Calculated properties

crystal & space group & theory & remark & magnetic moment [μB per atom] \\
\hline
trigonal Au8 Ga14 K1 & P$\bar{3}$m1 & r²SCAN+rVV10 & - & 0.00 \\
tetragonal Ge4 Mo1 Zr1 & P4/mmm & GGA-PBEsol & - & 0.00 \\
orthorhombic Os1 Re2 Zr6 & Cmcm & r2SCAN meta-GGA & - & 0.00 \\
trigonal Be3 Ni2 Si1 & P31m & r2SCAN meta-GGA & - & 0.00 \\
trigonal Al3 Ge5 Mo4 & P3$_{2}$12 & r2SCAN meta-GGA & the magnetic order is undecided & 0.03 \\
rhombohedral Ca1 Fe3 Ni1 P12 & R$\bar{3}$ & r2SCAN meta-GGA & - & 0.00 \\
trigonal Al2 In1 Sb3 & P3m1 & r²SCAN+rVV10 & - & 0.00 \\
La2CuGe3 & P-6m2 & r2SCAN meta-GGA & - & 0.00 \\